crystal	symmetry	case	theory	result
triclinic Cs2Bi2O5	No. 1	-	r²SCAN	density ρ 6.18 g/cm^3; decomposition energy ΔEd (compound minus competing phases) 11 meV per atom; atomization energy per atom 3.56 eV/atom
hexagonal LiLaTl	No. 187	-	r²SCAN	average volume per atom 27 Å³/atom
NbAg8Ge7Si8P24	Cm	-	r²SCAN	average volume per atom 20 Å³/atom
orthorhombic Ni4GeAs	No. 62	-	r²SCAN	density ρ 8.87 g/cm^3; decomposition energy ΔEd (compound minus competing phases) 47 meV per atom; atomization energy per atom 4.44 eV/atom; density of states at the Fermi level 0.32 per eV per atom
trigonal Mg2Cu3Zn	No. 164	-	r²SCAN+rVV10	⟨γ⟩_Wulff 1.302 J/m^2; flatness of the Wulff construction 1.08; equilibrium crystal shape (ECS) elongation 1; particle sphericity from the Wulff construction 0.94; formation energy E_f of 5 nm NPs 0.087 eV/atom
β-magnesium molybdate	No. 12	-	derived from the study of a defect (r²SCAN, against HSE06's band edges), and from the study of self-trapping (r²SCAN, with the carrier's self-interaction removed)	ΔE for replacing h⁺ with H⁺ -1.41 eV
orthorhombic Ti4Zn3Ga	No. 47	spin-unpolarized	r²SCAN	density ρ 6.22 g/cm^3; atomization energy per atom 3.56 eV/atom; density of states at the Fermi level 0.964 per eV per atom
tetragonal AgIn2AsTe2	No. 119	neutral Ag vacancy	r²SCAN+rVV10	M_tot(with vacancy) − M_tot(pristine) 0.00 μB
Sc3CuSi2	Pnma	-	r²SCAN	average volume per atom 18 Å³/atom
triclinic Ag2BiCuO4	No. 1	-	r²SCAN	calculated energy gap 0.0 eV
trigonal CeSiBO5	No. 144	-	HSE	calculated minimum direct band gap 4.69 eV
Ga7Te10	R32	-	HSE	calculated energy gap 1.6 eV